Computed values

| compound | space group | case | method | remark | result | lab value |
|---|---|---|---|---|---|---|
| In3Ca9N2 | P-3m1, no. 164 | neutral In vacancy defect (site 2 of 2), 28-atom supercell | HSE06 | doubtful: the average over energy may be far from the value at the Fermi level itself, and can even change the other way | DOS near EF (about ±0.4 eV) 0.557 states/eV per atom | - |
| CoRh | P2/m, no. 10 | (001) surface, 18.9 Å thin film | r²SCAN | - | DOS near EF (about ±0.2 eV) 1.033 states/eV per atom; spin polarization near the Fermi level -46.86 %; maximum local spin moment 2.134 μB | - |
| β-cristobalite SiO2 | I-42d, no. 122 | Pd replacing Si, 1 out of 16 | PBEsol | - | substitution energy E_sub 10.94 eV | - |
| Sr2Ag | Pnma | (100) surface, 8.8 Å film | HISS | - | calculated VBM–CBM gap 0.00 eV | - |
| Sn3Si4C3 | P1, no. 1 | neutral Si vacancy defect (site 3 of 4), 30-atom supercell | HSE12s | doubtful: a label or description may not fit the structure that was computed | DOS near EF (about ±0.4 eV) 0.180 states/eV per atom | - |
| NiPdCo2 | I-4m2, no. 119 | (100) surface, 5.4 Å thin film | BLYP | - | E_vac − EF 4.28 eV | - |
| Ta4Sr5O15 | P-3m1, no. 164 | - | HSE06 | - | D_calc 7.252 g/cc; average distance from each atom to its closest neighbor 2.053 Å; a 5.662 Å; lattice constant c 11.56 Å; average bond length from Sr to its 9 closest atoms 2.762 Å | a = 5.67, c = 11.42 Å (Ba5Ta4O15 type) |
| Hf5Sn3 | P63/mcm | - | r²SCAN | - | a 8.403 Å; lattice constant c 5.713 Å | a = 8.39 Å (Mn5Si3 type) |
| CaH2PbO2Br2 | Cm, no. 8 | (010) surface, 9.7 Å thin film | r²SCAN | - | electron affinity (EA) 2.50 eV | - |
| Sc2Y3Sb3 | P63/mcm, no. 193 | - | PBEsol | - | DOS near EF (about ±0.4 eV) 0.812 states/eV per atom | - |
| Al2BaS2Se2 | Cccm, no. 66 | As replacing S, 1 out of 8 | PBEsol | - | substitution energy E_sub 2.93 eV | - |
| AlIn3As2Sb2 | Amm2, no. 38 | Ge replacing In (site 2 of 2), 1 out of 12 | MS0 | doubtful: it includes the strain energy of another functional's geometry | substitution energy E_sub 0.98 eV | - |